First-principles data

Formula & Space group & Case & Theory & Remark & Result \\
\hline
RbKNaSb & P-3m1 & - & TASK & - & calculated direct gap Eg,dir 2.074 eV \\
GaAlP2 & P3m1 & - & DFT-PBEsol & - & mean atomic volume 20.3 Å³ per atom \\
Zr2IrNiGe4 & Pm & +3% uniaxial strain along [001] & MS0 & - & density of states within about 0.2 eV of the Fermi energy 0.344 states/eV per atom \\
Co2NiCu & P21/m & -1.5% uniaxial strain along [100] & DFT-r2SCAN & - & mean atomic volume 10.8 Å³ per atom \\
SnTe2 & P63mc & -2% biaxial strain in the (0001) plane & DFT-HSE06 & - & calculated energy band gap 0.00 eV \\
cubic perovskite AgNiF3 & - & - & DFT-r2SCAN & - & electron effective mass m* 0.46 m0 \\
BaHgIn & P63/mmc & - & DFT-PBEsol & - & lowest ω_opt(Γ) (< 0 if imaginary) 45.47 cm-1 \\
Ru4Co2NiAl7 & C2/m & - & rVV10 & doubtful: it includes the strain energy of another functional's geometry & formation energy from the elements -0.65 eV/atom \\
Al5N3PSb & R3m & - & DFT-r2SCAN & - & density of states within about 0.2 eV of the Fermi energy 0.152 states/eV per atom \\
ScSbSe3 & - & nanosheet & DFT-PBEsol & without LO-TO splitting & highest-frequency Γ mode without LO–TO splitting 276 cm-1 \\
Co6NiGe4 & P3m1 & - & DFT-PBEsol & - & bulk modulus B 194 GPa \\
Sr2GeS3 & C2/c & on the lattice of Sr2SnS3 & DFT-HSE06 & - & electron effective mass m* 0.71 m0 \\
Zr4RuAlC2 & P-6m2 & at 12 GPa & vdW-DF2 & - & density of states within about 0.2 eV of the Fermi energy 0.598 states/eV per atom \\
HfZrS4 & P-3m1 & - & HSE06+D3(BJ) & - & calculated direct gap Eg,dir 2.356 eV; reciprocal of the direction-averaged inverse hole effective mass 0.755 m0 \\
Mo2ReSnS8 & Pmm2 & Pmm2 order with 0% unlike pairs & r²SCAN+D3(BJ) & - & mean atomic volume 19.0 Å³ per atom \\
I2Br & C2 & +1% uniaxial strain along [100] & evGW0@r²SCAN & doubtful: the step to a band edge, which was taken from another method's bands, may not hold here & calculated direct gap Eg,dir 3.071 eV \\